First-principles data

We ran HSE06 ΔSCF on r2SCAN+rVV10 geometries on an S atom (bonded to 2 H, and to Si of the surface) of intact adsorbed H2S on Si(100)-p(2×2) (clean, buckled dimers) (θ = 0.85 nm⁻²) (remark: not checked against measurements; at best metastable, as a reacted form is lower) and found that its core-level S 2p3/2 binding-energy shift (relative to S bonded to 2 H in gaseous H2S) is -0.56 eV.
When an S atom (bonded to O and 2 Cl, and to Co of the surface) of intact adsorbed SOCl2 on bare CoSi2(111), ending in a Si-Co-Si trilayer (coverage 0.91 per nm²) is calculated with RPBE ΔSCF on r2SCAN+rVV10 geometries (remark: not checked against measurements; at best metastable, as a reacted form is lower), the core-level S 2p3/2 binding-energy shift (relative to S bonded to O and 2 Cl in gaseous SOCl2, after adding the adsorbate-free surface's work function) is -3.62 eV.